First-principles data

With rev-vdW-DF2, we obtain for the reaction CH3OH* → CH3* + OH* on Mo(110) precovered with 1.7 C6H6 per nm² (1.75 nm² cell) (remark: this method missed its lab check on clean surfaces' barriers; the program warned about an electronic state; any barrier to entering the layer is left out) an E<sub>TS</sub> − E(gas-phase reactant) of 0.22 eV.